Simulation summary

| formula | space group | case | theory | remark | substitution energy E_sub [eV] |
|---|---|---|---|---|---|
| IrSn2 | #225 | Co atom occupying an Ir lattice site (CoIr), 1/8 substitution | DFT (r2SCAN) | - | 1.11 |
| YAu2 | #139 | Cd atom occupying an Au lattice site (CdAu), 1/18 substitution | r2SCAN+D3(BJ)+SOC | doubtful: it includes the strain energy of another functional's geometry | 0.83 |
| WMoS2Te2 | #11 | Sb atom occupying a Mo lattice site (SbMo), 1/4 substitution | rVV10 | - | 3.55 |
| ilmenite CdSnO3 | #148 | vanadium atom occupying a Sn lattice site, 1/8 substitution | hybrid DFT (HSE06) | doubtful: it includes the strain energy of another functional's geometry | -2.41 |
| PtIn2 | #225 | Rh atom occupying an In lattice site (RhIn), 1/16 substitution | PET-OMat-S (machine-learned potential) | - | 1.23 |
| β-As2Te3 | - | Ca atom occupying a Te lattice site (CaTe) (6-fold site), 1/21 substitution | rVV10 | - | -0.94 |
| Sn3PtS6Se2 | #156 | Sb atom occupying a Se lattice site (SbSe) (next to 3 Pt), 1/6 substitution | DFT (r2SCAN) | doubtful: it includes the strain energy of another functional's geometry | 1.02 |
| SrAl4O7 | #15 | Na atom occupying a Sr lattice site (NaSr), 1/4 substitution | DFT (r2SCAN) | - | 5.43 |
| Hf3Rh2PdGaAl2 | #8 | Mn atom occupying a Rh lattice site (MnRh), 1/6 substitution | TM | doubtful: it includes the strain energy of another functional's geometry | 1.56 |
| beta-CdC2O4 | - | Ge atom occupying a C lattice site (GeC), 1/8 substitution | WC | doubtful: it includes the strain energy of another functional's geometry | 1.08 |
| AuAg2Sn | #119 | Pt atom occupying an Ag lattice site (PtAg) (site 1 of 2), 1/16 substitution | PET-OMat-S (machine-learned potential) | - | -0.38 |
| CaBiO2I | #63 | N atom occupying an O lattice site (NO), 1/12 substitution | r2SCAN+D3(BJ)-ATM | - | 5.17 |
| NbS | #156 | In atom occupying a Nb lattice site (InNb), 1/18 substitution | DFT (r2SCAN) | - | 3.13 |
| InGa5PAs5 | Pm | Cd substituting for Ga (site 4 of 5), 1 in 10 | DFT-PBEsol | - | 1.09 |
| ZrS2I2 | - | Br atom occupying an I lattice site (BrI) in a sheet, 1/12 substitution | r2SCAN+D3(BJ) | doubtful: it includes the strain energy of another functional's geometry | -0.55 |
| TlCu2InCl6 | #148 | Ti atom occupying an In lattice site (TiIn), 1/4 substitution | DFT-PBEsol | - | -1.76 |
| La5Rh2Bi | #69 | Sb atom occupying a Bi lattice site (SbBi), 1/4 substitution | hybrid DFT (HSE06) | doubtful: it includes the strain energy of another functional's geometry | -0.45 |
| VW2Si6 | #139 | Ta atom occupying a vanadium lattice site (Ta_V), 1/4 substitution | DFT-PBEsol | - | 0.23 |
| hexagonal perovskite Ba5Nb4O15 | - | Sc atom occupying a Ba lattice site (ScBa) (site 3 of 3), 1/5 substitution | DFT-PBEsol | - | 0.40 |
| Sr3ScRhO6 | #167 | La atom occupying a Sr lattice site (LaSr), 1/12 substitution | DFT (r2SCAN) | - | 0.03 |
| WMo3Se7Te | #156 | Bi atom occupying a W lattice site (BiW), 1/4 substitution | PET-OMat-S+D3(BJ) (machine-learned potential) | - | 4.45 |
| TaWMoP3 | #146 | Cr atom occupying a W lattice site (CrW), 1/4 substitution | DFT (r2SCAN) | - | 0.46 |
| Zn3Al | #139 | In atom occupying an Al lattice site (InAl), 1/8 substitution | AM05 | doubtful: it includes the strain energy of another functional's geometry | 0.38 |
| Nb3CN2 | #155 | Sb atom occupying a Nb lattice site (SbNb) (site 1 of 2), 1/24 substitution | DFT (r2SCAN) | - | 6.55 |
| Ba2Zn4AlSn3 | C222 | Ni substituting for Zn (site 2 of 3), 1 in 12 | r2SCAN+rVV10 | doubtful: it includes the strain energy of another functional's geometry | 0.48 |
| CrS2 | #160 | Cl atom occupying a S lattice site (ClS) (site 1 of 2), 1/32 substitution | SevenNet-l3i5+D3(BJ) (machine-learned potential) | doubtful: it relaxed to a cell whose proportions differ from the given one's by over 8% | -0.38 |
| TaSi2 | P3212 | K substituting for Ta, 1 in 9 | DFT (r2SCAN) | - | 6.96 |
| SrCo2PAs | I4mm | Ir substituting for Co, 1 in 10 | DFT (LDA) | doubtful: it includes the strain energy of another functional's geometry | 0.26 |
| Ba2CuO3 | #71 | H atom occupying an O lattice site (HO) (next to 2 Cu), 1/15 substitution | hybrid DFT (HSE06) | doubtful: the cells may differ in a second way, such as a distortion that only some of them made, so their differences needn't come from the stated change | 1.58 |
| In3AlN3P | #156 | Pb atom occupying an In lattice site (PbIn) (next to 4 N), 1/12 substitution | DFT (r2SCAN) | - | 2.32 |
| Hg4S2SeTe | Pmm2 | Cl substituting for Se, 1 in 4 | DFT (r2SCAN) | - | -0.30 |
| MnCo2Ge | #225 | Ga atom occupying a Mn lattice site (GaMn), 1/8 substitution | SevenNet-l3i5 (machine-learned potential) | - | 0.53 |